First-principles data

- 1T-hafnium ditelluride in P-3m1, sheet, 1L: PET-OMat-S (machine-learned potential) (remark: doubtful: it includes the strain energy of another functional's geometry) E_form -0.8 eV per atom
- ZnCu2AuY4 in R-3m: PBEsol (remark: without LO-TO splitting) highest Γ-point phonon frequency 164 cm⁻¹
- Sn5Ge4Si3 in Cm, neutral Si on the Sn site (next to 1 Ge, 1 Si and 2 Sn), 36 atoms per supercell, pure elements as reference: r²SCAN+SOC (remark: doubtful: it includes the strain energy of another functional's geometry) E_f -0.3 eV
- UPTe in I4/mmm, Se at the P position, 1 out of 10: BEEF-vdW (remark: doubtful: it includes the strain energy of another functional's geometry) substitutional energy -0.3 eV
- HfMnF6 in R-3, Lu at the Hf position, 1 out of 4: PBEsol total spin magnetic moment of the cell 19 μ_B, largest local magnetic moment (spin contribution) 4.359 μ_B
- NiPd, (11-20) film, thickness ≈ 8 Å: HSE03 calculated energy band gap 0.0 eV
- La2H2Cl3I in P3m1, Br at the Cl position (site 2 of 3), 1 out of 12: LDA (remark: doubtful: it includes the strain energy of another functional's geometry) substitutional energy 0.2 eV
- ZrMoO4 in I41/amd, (110) surface, 7.0 Å film: TM (remark: doubtful: it includes the strain energy of another functional's geometry) surface energy σ 1.5 J m⁻²
- Zr3HfS8, Te at the S position (next to 3 Zr) in a sheet, 1 out of 24: LDA CBM depth below vacuum 5.5 eV
- (10-10)-oriented IrRu5 surface in P-62m, 12.1-Å-thick slab: PBEsol DOS within ~0.2 eV of EF 1.291 states/eV per atom
- (11-20)-oriented Al6Cu3Ni surface in P3m1, 4.1-Å-thick slab: PBEsol DOS within ~0.2 eV of EF 0.381 states/eV per atom
- (100)-oriented SrRbSb surface in P4/nmm, 5.6-Å-thick slab: PBEsol surface energy σ 0.3 J m⁻²
- Cd4MgSe5 in I-4: HISS calculated smallest direct gap 2.271 eV, hole effective mass mh* harmonically averaged over directions 0.347 mₑ
- Mn2CuSe4 in Fd-3m, neutral Se on the Cu site, supercell of 28 atoms: HISS total spin magnetic moment of the cell 29 μ_B, largest local magnetic moment (spin contribution) 4.274 μ_B
- AlNiAg2Te4 in C2: PBEsol+DMFT maximum long-time d-shell magnetic moment in the paramagnetic phase 0.267 μ_B, max. instantaneous d moment 1.037 μ_B, effective mass enhancement 1.315
- molybdenum nitride trichloride in P-1, neutral missing Cl atom (site 4 of 6), 40 atoms per supercell, pure elements as reference: HSE06 (remark: doubtful: it includes the strain energy of another functional's geometry) E_f 1.4 eV
- Sn4SeS4 in I4/m: HSE06 calculated energy band gap 0.0 eV
- MoKCs2F6 in Fm-3m, Ba at the Cs position, 1 out of 6: r2SCAN cell parameter a 9.142 Å, avg. dopant–NN distance (12 neighbors) 2.990 Å, ΔV_atom/V_atom -1.824 %
- ZnCd4S4Te in Cm, neutral missing Cd atom (site 1 of 4), supercell of 30 atoms: r2SCAN average displacement of first-nearest-neighbor atoms away from the defect site -0.171 Å, displacement d_max of the most displaced host atom 0.323 Å
- Au4NbTa in Cmmm: r2SCAN calculated energy band gap 0.0 eV
- Sc2Ru3In in Cmmm: PET-OMAD-S (machine-learned potential) (remark: without LO-TO splitting) highest Γ-point phonon frequency 252 cm⁻¹
- (110)-oriented Pd2MgSb surface in Fm-3m, 6.8-Å-thick slab: LDA DOS within ~0.2 eV of EF 0.556 states/eV per atom
- PdFeP in P4/nmm, Sb at the P position, 1 out of 8: HSE06 (remark: doubtful: the cells may be in different spin or electronic states, so their differences needn't come from the stated change) DOS within ~0.4 eV of EF 0.352 states/eV per atom
- (100)-oriented MnMgP surface in P4/nmm, 5.6-Å-thick slab: PET-OMat-S (machine-learned potential) surface energy σ 1.2 J m⁻²
- hexagonal GaTe in P63/mmc, Ni substituting for Ga, 1 in 16: r²SCAN+D3(BJ) calculated E_LUMO − E_HOMO 0.000 eV
- Hf3TiPt6Ni6 in Fmm2: MACE-MPA-0 (machine-learned potential) transverse wave speed cT in a polycrystalline solid 2.644 km s⁻¹, Debye temperature derived from elastic moduli 360.6 K
- (110)-oriented InZnPd2 surface in Fm-3m, 8.9-Å-thick slab: PBEsol electron work function 4.7 eV
- 4H-elemental silver in P63/mmc, substitutional Hf impurity (site 1 of 2), 1 out of 36: PBEsol DOS within ~0.4 eV of EF 0.316 states/eV per atom
- (101)-oriented WTi2Ge2 surface in P4/mbm, 12.3-Å-thick slab: r²SCAN+SOC (remark: doubtful: it includes the strain energy of another functional's geometry) surface energy σ 2.2 J m⁻²
- Ta2BaSe3S3 in Cm: PBEsol E_form -1.0 eV per atom
- TiHf2Si2 in P4/mbm, neutral Ti on the Hf site, supercell of 30 atoms: r2SCAN average displacement of first-nearest-neighbor atoms away from the defect site -0.043 Å, displacement d_max of the most displaced host atom 0.060 Å
- gallium monochloride in C2/m, neutral Cl on the Ga site, supercell of 32 atoms: LDA (remark: doubtful) total spin magnetic moment of the cell 0.000 μ_B